Compound	Symmetry	System	Functional	Remark	Result	measured
LiTaF6	Fm-3m	-	HSE06+BSE	-	binding energy of the lowest direct exciton 3.999 eV; energy of the lowest bright exciton 5.333 eV; refractive index at 589 nm with excitons 1.504	-
F<sub>3</sub>KLi<sub>2</sub>	Immm	+0.8% equibiaxial strain in (010)	G0W0+BSE	-	binding energy of the lowest direct exciton 1.760 eV; energy of the lowest bright exciton 10.05 eV; refractive index at 589 nm with excitons 1.408	-
bismuth niobate (BiNbO<sub>4</sub>)	I4<sub>1</sub>/a	-	HSE06+BSE	-	binding energy of the lowest direct exciton 0.327 eV; energy of the lowest bright exciton 4.014 eV; refractive index at 589 nm with excitons 2.611	-
CN<sub>4</sub>Si<sub>2</sub>	Aea2	-	G0W0+BSE	-	binding energy of the lowest direct exciton 1.554 eV; refractive index at 589 nm with excitons 1.850	-
KCN	Pmmn	-	HSE06+BSE	-	binding energy of the lowest direct exciton 3.265 eV; energy of the lowest bright exciton 3.874 eV; refractive index at 589 nm with excitons 1.554	KCN (Fm-3m): refractive index = 1.41 (single crystal, at 589 nm, 298 K)
CaMgSSe	Amm2	-3.6% uniaxial deformation along [010]	HSE06+BSE	-	binding energy of the lowest direct exciton 0.458 eV; refractive index at 589 nm with excitons 2.446	-
LaYCN2O2	P3m1	at 20 GPa	G0W0+BSE	doubtful	binding energy of the lowest direct exciton 0.724 eV; refractive index at 589 nm with excitons 2.153	-
Cl<sub>2</sub>HK	C2/c	-	HSE06+BSE	-	binding energy of the lowest direct exciton 1.436 eV; energy of the lowest bright exciton 5.647 eV; refractive index at 589 nm with excitons 1.701	-